Simulation summary

[r2SCAN meta-GGA] interstitial O near the a-Hf₀.₅Zr₀.₅O₂/a-SiO₂ interface, 1.2 Å into the amorphous Hf0.5Zr0.5O2 from interface 1, bonded to 3 Zr at charge +1, bonded to 3 Zr at charge -2 (remark: one site in one model; a metastable level in HSE06; the glass itself may hold the carrier; includes a wider rearrangement of the stack; the defect moves or rebonds away from this site; not converged with the cell's size; the same calculation in HSE06 missed its lab check): transition level above valence band of amorphous Hf0.5Zr0.5O2 (0/-1) = 0.83 eV